Calculated properties

crystal	symmetry	system	method	remark	result
Nb-Co-Ir-Ni compound Nb₂CoIrNi₈	Pmn2₁	2 + 2 superlattice	r2SCAN	-	mean density of states in a window of roughly ±0.4 eV centred on EF 0.802 states/eV per atom; electron spin polarization in an energy window around EF -23.97 %; largest atomic spin magnetic moment 1.827 μB
titanium niobium silicide (Ti₃Nb₃Si₂)	P2₁/m	2 + 2 superlattice	r2SCAN	-	mean density of states in a window of roughly ±0.4 eV centred on EF 0.812 states/eV per atom
W-Fe-Co compound WFeCo₄	F4̄3m	-	HSE06	-	mean density of states in a window of roughly ±0.4 eV centred on EF 0.425 states/eV per atom; electron spin polarization in an energy window around EF -13.54 %; largest atomic spin magnetic moment 3.268 μB
TiO	P-62m	-	LDA	-	mean density of states in a window of roughly ±0.4 eV centred on EF 0.298 states/eV per atom
V-Pd-Pt compound VPdPt₄	C2/m	-	HISS+SOC	-	mean density of states in a window of roughly ±0.4 eV centred on EF 0.594 states/eV per atom
AlZnAuCuSc₄	R3m	1 + 1 superlattice	HSE06	-	mean density of states in a window of roughly ±0.4 eV centred on EF 0.521 states/eV per atom
Fe-Pt-Ni compound Fe₂Pt₃Ni	P4/mmm	-	PBEsol	-	mean density of states in a window of roughly ±0.4 eV centred on EF 1.123 states/eV per atom; electron spin polarization in an energy window around EF -22.85 %; largest atomic spin magnetic moment 2.902 μB
NiAs-type AlAs	P63/mmc	-	OFR2	-	mean density of states in a window of roughly ±0.4 eV centred on EF 0.225 states/eV per atom
Ag-Au-Sn compound Ag₂AuSn	P3m1	-	TPSS	-	mean density of states in a window of roughly ±0.4 eV centred on EF 0.315 states/eV per atom
osmium dinitride	Pnnm	-	PBEsol+SOC	-	mean density of states in a window of roughly ±0.4 eV centred on EF 0.364 states/eV per atom
Ta2WFe	P4/mmm	-	TM	-	mean density of states in a window of roughly ±0.4 eV centred on EF 0.696 states/eV per atom; electron spin polarization in an energy window around EF 24.42 %; largest atomic spin magnetic moment 1.106 μB
Nb2Al3Pt3	Pmmn	2 + 2 superlattice	HSE06	-	mean density of states in a window of roughly ±0.4 eV centred on EF 0.456 states/eV per atom
ordered TaSi₀.₅Ge₁.₅	Amm2	-	PBEsol	-	mean density of states in a window of roughly ±0.4 eV centred on EF 0.279 states/eV per atom
Ta-Co-Cu compound TaCo₄Cu	F4̄3m	-	v2-sregTM	-	mean density of states in a window of roughly ±0.4 eV centred on EF 1.044 states/eV per atom; electron spin polarization in an energy window around EF -39.97 %; largest atomic spin magnetic moment 1.049 μB
TaWS4	R3m	1 + 1 superlattice	rVV10	-	mean density of states in a window of roughly ±0.4 eV centred on EF 0.356 states/eV per atom
Mg-Hf compound MgHf₂	R3̄m	-	PBEsol+SOC	-	mean density of states in a window of roughly ±0.4 eV centred on EF 0.696 states/eV per atom
scandium zirconium titanium phosphide (Sc₂Zr₃Ti₃P₄)	Pmn2₁	2 + 2 superlattice	PBEsol	-	mean density of states in a window of roughly ±0.4 eV centred on EF 0.671 states/eV per atom
Cu-In-Sn compound Cu₆InSn	P4/nmm	2 + 2 superlattice	vdW-DF-C09	-	mean density of states in a window of roughly ±0.4 eV centred on EF 0.264 states/eV per atom
Nb-Mo-W compound NbMoW₆	Pmmm	1 + 1 superlattice	HSE06	-	mean density of states in a window of roughly ±0.4 eV centred on EF 0.337 states/eV per atom
Mn-Cu compound MnCu₅	Amm2	-	r²SCAN+rVV10	not the ground state	mean density of states in a window of roughly ±0.4 eV centred on EF 0.389 states/eV per atom; electron spin polarization in an energy window around EF -22.59 %; largest atomic spin magnetic moment 3.959 μB
Ba-Au-Ga-Sn compound Ba₂Au₂GaSn	P2₁/c	2 + 2 superlattice	vdW-DF-cx	-	mean density of states in a window of roughly ±0.4 eV centred on EF 0.609 states/eV per atom
lanthanum cobalt copper silicide (LaCoCuSi₂)	P4/nmm	-	LAK	-	mean density of states in a window of roughly ±0.4 eV centred on EF 0.601 states/eV per atom
Au-Ag compound AuAg	R3̄m	-	r2SCAN	-	mean density of states in a window of roughly ±0.4 eV centred on EF 0.263 states/eV per atom
Gd-Lu-Ti-Ir compound GdLuTi₄Ir₄	P4/mmm	1 + 1 superlattice	HSE06	-	mean density of states in a window of roughly ±0.4 eV centred on EF 0.576 states/eV per atom; electron spin polarization in an energy window around EF 2.18 %; largest atomic spin magnetic moment 7.370 μB
niobium sulfide (Nb₂S)	P4/nmm	-	r2SCAN	-	mean density of states in a window of roughly ±0.4 eV centred on EF 0.545 states/eV per atom
Sc-Pt compound Sc₃Pt₂	P3̄m1	-	OFR2	-	mean density of states in a window of roughly ±0.4 eV centred on EF 0.557 states/eV per atom
Ti-Ir compound Ti₄Ir	I4/m	-	r2SCAN	-	mean density of states in a window of roughly ±0.4 eV centred on EF 1.182 states/eV per atom
CsCl-type RuHf	-	-	LDA	-	mean density of states in a window of roughly ±0.4 eV centred on EF 0.276 states/eV per atom
TiFe2Al	P4/mmm	-	r2SCAN	-	mean density of states in a window of roughly ±0.4 eV centred on EF 0.890 states/eV per atom; electron spin polarization in an energy window around EF -63.12 %; largest atomic spin magnetic moment 0.527 μB
Pt2Mo-type VNi2	Immm	-	HSE12s	-	mean density of states in a window of roughly ±0.4 eV centred on EF 0.587 states/eV per atom
W-Co-Ni compound W₈CoNi	P4/m	1 + 1 superlattice	r2SCAN	-	mean density of states in a window of roughly ±0.4 eV centred on EF 0.742 states/eV per atom; electron spin polarization in an energy window around EF 2.49 %; largest atomic spin magnetic moment 1.751 μB
TaCoPtAl	Pmma	-	PBEsol	doubtful: the average over energy may be far from the value at the Fermi level itself, and can even change the other way	mean density of states in a window of roughly ±0.4 eV centred on EF 0.768 states/eV per atom